{"formula": "K2ScPuO4", "sg": "P2/m", "xc": "HSE06", "theoretical energy band gap [eV]": 2.4}
{"formula": "Li2AcAlO4", "sg": "I-42m", "xc": "r2SCAN", "formation energy from the elements [eV/atom]": -3.0}
{"formula": "Mg2Zr2CuAgAu2", "sg": "P-4m2", "xc": "r2SCAN", "ε1 at 633 nm": -0.09, "ε2 at 633 nm": 14}
{"formula": "HfZr2Se4", "sg": "C2/m", "xc": "r2SCAN", "bulk modulus B [GPa]": 80}
{"formula": "InGa2Cl7", "sg": "Pna21", "xc": "r2SCAN+rVV10", "elastic modulus c11 [GPa]": 21.7, "elastic modulus c12 [GPa]": 6.5, "elastic modulus c13 [GPa]": 11.5, "elastic modulus c22 [GPa]": 22.7, "elastic modulus c23 [GPa]": 11.8, "elastic modulus c33 [GPa]": 20.3}
{"formula": "CaMg5Sn6", "sg": "Immm", "xc": "r2SCAN", "Ca-3d N(EF) per eV per Ca atom": 0.40, "Sn-5s N(EF) per eV per Sn atom": 0.067, "Sn-5p N(EF) per eV per Sn atom": 0.45}
{"formula": "HgPdTeO6", "sg": "P-31c", "xc": "r2SCAN", "nearest-neighbour Te–O distance [Å]": 1.94, "nearest-neighbour Pd–O distance [Å]": 2.00, "nearest-neighbour Hg–O distance [Å]": 2.36}
{"formula": "ordered V3In0.5Al0.5", "sg": "Pm-3", "xc": "r2SCAN", "formation energy from the elements [eV/atom]": -0.1}
{"formula": "Na3Sc2PuSe6", "sg": "C2/m", "xc": "r2SCAN", "Pu spin moment magnitude (with SOC) [μ_B]": 4.62, "total spin moment (SOC included) [μB per formula unit]": 4.86}
{"formula": "FeTiF6", "sg": "C2", "xc": "r2SCAN+U", "magnetic moment per atom [μB/atom]": 0.0}
{"formula": "La3P2Te", "sg": "Immm", "xc": "r2SCAN+rVV10", "ε1 at 633 nm": 10, "ε2 at 633 nm": 3.7}
{"formula": "C6H8AgN3O2", "sg": "P2_1", "xc": "r2SCAN+rVV10", "electric field gradient Vzz at Ag [×10²¹ V/m²]": -27.1, "EFG asymmetry (Ag)": 0.11}